formula & system & theory & remark & mean atomic charge of Eu from Bader analysis [e] & mean atomic charge of Hf from Bader analysis [e] & mean atomic charge of Zr from Bader analysis [e] & mean atomic charge of O from Bader analysis [e] \\
\hline
P42/nmc tetragonal Hf$_{0.5}$Zr$_{0.5}$O$_{2}$, Eu on 12.5% of cation sites, compensating O vacancies on 3.12% of O sites & cell and ions relaxed to zero stress, single Hf$_{14}$Zr$_{14}$Eu$_{4}$O$_{62}$ SQS cell & r2SCAN+rVV10 & the tetragonal cell is distorted, and is tetragonal only on average; nearer to cubic than to tetragonal & 2.22 & 2.73 & 2.70 & -1.37 \\